Computed values

Formula & Space group & Case & Theory & Electron affinity [eV] \\
\hline
Mg6MnS8 & Fm-3m & (100) surface, ending in Mg2MnS4 over S, from the bulk band edges & HSE06 hybrid DFT & 4.9 \\
K2AgTaS4(0 1 1) surface & Fddd & K termination above S, from the bulk band edges & HSE06 hybrid DFT & 1.5 \\
K2SrCr2O8(01-12) surface & R-3m & O termination above K, from the bulk band edges & HSE06 hybrid DFT & 3.5 \\
α-Zn3V2O8(1 1 0) surface & - & O termination above a half layer of O and ZnVO, from the bulk band edges & r2SCAN meta-GGA & 5.0 \\